| Formula | Symmetry | Method | Result |
|---|---|---|---|
| CsYInTe3 | P21/m, #11 | r2SCAN+rVV10 | yttrium 4d density of states at the Fermi energy per eV per yttrium atom 0.079; indium 5s density of states at the Fermi energy per eV per indium atom 0.28; indium 5p density of states at the Fermi energy per eV per indium atom 0.30; tellurium 5s density of states at the Fermi energy per eV per tellurium atom 0.003; tellurium 5p density of states at the Fermi energy per eV per tellurium atom 0.50 |
| CaPd2Al4 | P42/mnm, #136 | r2SCAN meta-GGA | mean Bader basin volume V_Bader of Ca 13.5 Å³; mean Bader basin volume V_Bader of Pd 31.9 Å³; mean Bader basin volume V_Bader of Al 11.5 Å³ |
| RbMgAuTe2 | Cmme, #67 | HSE06 hybrid DFT | theoretical band gap 2.77 eV |
| Bi3(Se2O5)(SeO3)3F | P21, #4 | r2SCAN meta-GGA | shear modulus 19.9 GPa; modulus of elasticity 49.1 GPa; ν 0.23; D_calc 5.59 g/cc; bulk modulus 30.1 GPa; universal anisotropy index A^U 0.27 |